Simulation summary

Ta2Cd (I4/mmm) / GGA-PBEsol / DOS within ~0.2 eV of E_F: 1.117 states/eV per atom / average Fermi velocity: 3.141 10⁵ m/s